Calculated properties

FePtNi2 [Pmm2]
functional: EAM (force field)
elastic Debye temperature θD: 303.1 K

Sn2GeSiO8 [I-4, no. 82]
functional: AM05
remark: doubtful: it includes the strain energy of another functional's geometry
ΔEf: -1.69 eV per atom

Cs2SnBr3Cl3 [R-3m], 2 + 2 superlattice
functional: DFT (r2SCAN)
remark: doubtful
direction-averaged hole mass mh (harmonic mean): 1.552 m₀

Tl2O (dithallium oxide), two-dimensional crystal
functional: DFT-PBEsol
E_vac − E_CBM: 4.12 eV